{"compound": "yttrium zirconium tantalum nitride (Y3Zr3TaN8)", "space_group": "#166", "system": "neutral tantalum-on-zirconium antisite defect, 30-atom host supercell", "method": "r2SCAN+rVV10", "density of states within about 0.4 eV of the Fermi energy [states/eV per atom]": 0.191}
{"compound": "V3WSeTe7", "space_group": "#160", "system": "neutral vanadium-site vacancy (site 2 of 3), 36-atom host supercell", "method": "r2SCAN+rVV10", "remark": "doubtful: the cells may differ in a second way, such as a distortion that only some of them made, so their differences needn't come from the stated change", "density of states within about 0.4 eV of the Fermi energy [states/eV per atom]": 0.337, "DOS spin polarization near EF [%]": 32.67, "net magnetic moment of the simulation cell (spin only) [μB]": 7.787}
{"compound": "MnCo3Al4", "space_group": "P4/mmm", "system": "neutral Co vacancy (site 2 of 2), 32-atom cell", "method": "DFT-PBEsol", "density of states within about 0.4 eV of the Fermi energy [states/eV per atom]": 0.515, "DOS spin polarization near EF [%]": -13.53, "net magnetic moment of the simulation cell (spin only) [μB]": 8.229, "largest local magnetic moment (spin contribution) [μB]": 2.063}
{"compound": "hafnium tantalum niobium nitride (HfTa2Nb3N6)", "space_group": "#187", "system": "substitutional zirconium impurity at the tantalum site, 1 out of 8", "method": "BLYP", "density of states within about 0.4 eV of the Fermi energy [states/eV per atom]": 0.248}